Simulation summary

transition-state theory on rev-vdW-DF2//r²SCAN+rVV10 (no better than guessing on published processes) gives the initial uptake of PH3 with no inhibitor on clean Si(100)-p(2×2) with buckled dimers vs. amorphous Al2O3 with 7.2 OH/nm² (at 10 Pa precursor) (remark: this method missed its lab check on sticking probabilities; first steps on ideal surfaces, not a film's selectivity; one patch of a glass that a learned potential made; the limits are for a further step that takes 1 s or no time; the slab has a lower form; this approach missed its lab check on selectivity; uptake on bare Si may be too low) a lower bound for the base-10 logarithm of the ratio of uptake rates on clean, unterminated Si versus Al2O3 at 400 °C of 6.7, a lower bound for the base-10 logarithm of the ratio of uptake rates on clean, unterminated Si versus Al2O3 at 500 °C of 4.1, a lower bound for the base-10 logarithm of the ratio of uptake rates on clean, unterminated Si versus Al2O3 at 600 °C of 2.1, an upper bound on log₁₀[r_uptake(bare Si)/r_uptake(Al2O3)] at T = 400 °C of 17.6, an upper bound on log₁₀[r_uptake(bare Si)/r_uptake(Al2O3)] at T = 500 °C of 16.0 and an upper bound on log₁₀[r_uptake(bare Si)/r_uptake(Al2O3)] at T = 600 °C of 14.5.